Formula & Space group & Case & Method & Remark & Result \\
\hline
ordered BBr$_{0.5}$I$_{2.5}$ & Pm, monoclinic & under an applied pressure of 2 GPa & HSE06+D3 & - & V/N 33 Å3/atom \\
In$_{2}$AlNSb$_{2}$ & I$\bar{4}$m2, tetragonal & - & PBEsol & - & electronic density of states near the Fermi level (within about 0.2 eV) 0.312 states/eV per atom \\
PdGa$_{2}$ & Fm$\bar{3}$m, cubic & - & MACE-MPA-0 (machine-learned potential) & - & incompressibility 76 GPa \\
Rb2KPdCl2F4 & I4/m & - & PET-MAD-S 1.6 (machine-learned potential) & doubtful: the cell and its end members may not have kept one structure & enthalpy of mixing ΔH$_{mix}$ from the I4/m end members Rb$_{2}$KPdF$_{6}$ and Rb$_{2}$KPdCl$_{6}$ 37.89 meV/atom \\